Calculated properties

gaseous CrI3, name: chromium triiodide by ωB97X-D3(BJ) => Cr-I distance (center to ligand) 2.454 Å, I-Cr-I angle 120 degrees